C₃GeSi₇Sn₃ (Cm)
functional: PET-MAD-S 1.6 (machine-learned potential)
formation energy: 0.5 eV/atom

Zr3TiGe4Si4 (C222)
functional: AM05
remark: doubtful: it includes the strain energy of another functional's geometry
formation energy: -0.6 eV/atom